Simulation summary

compound & symmetry & case & method & remark & net spin moment of the cell [μB] & largest spin moment on one atom [μB] \\
\hline
HfSi$_2$N$_4$ & Pm & neutral N vacancy defect (site 2 of 8), 28-atom host supercell & PBE & doubtful: the moment doesn't fit the electron count, so bands are partly filled on this k-mesh & 0.875 & 0.198 \\
AgHF$_2$ & R$\bar{3}$m & neutral Ag vacancy defect, 52-atom host supercell & r2SCAN & - & 0.998 & 0.080 \\
CrReO$_4$ & P$\bar{4}$3m & N-on-O substitution, doped with 3.12% nitrogen & optB88-vdW & doubtful: the moment doesn't fit the electron count, so bands are partly filled on this k-mesh & 38.5 & 3.882 \\
Bi$_2$Sb$_2$S$_3$Te$_3$ & - & Pb-on-Sb substitution (site 1 of 2) in a sheet, 1 of 4 replaced & HSE06 & doubtful & 0.499 & 0.063 \\